First-principles data

- amorphous InGaZnO4 of low density (4.75 g/cm³), O atom (bonded to 2 Ga and 1 Zn; 2.72 Å from the defect) at interstitial H (charge -1; as H on metal; nearest metals Ga at 1.6 Å, Ga at 3.3 Å, Zn at 3.5 Å, Zn at 3.5 Å and Ga at 3.6 Å): r2SCAN (remark: such values missed their lab check; a learned potential made the glass; usually not the lowest form at this charge; includes a lasting rearrangement of the glass) ¹⁷O QCC (C_Q) 5.59 MHz, EFG asymmetry parameter η 0.40
- amorphous In-Ga-Zn oxide (In:Ga:Zn = 2:1:1), O atom (bonded to 3 In and 1 Ga; to 4 In without the defect; 2.51 Å from the defect) at interstitial H (charge -1; as a hydroxyl; nearest metals In at 2.5 Å, In at 2.7 Å, Zn at 2.7 Å, In at 2.8 Å and Ga at 3.0 Å): HSE06 on r2SCAN geometries (remark: such values missed their lab check; a learned potential made the glass; metals trap two of the electrons, and in HSE06 such forms are almost never as stable as charge +1; includes a lasting rearrangement of the glass) ¹⁷O QCC (C_Q) 1.32 MHz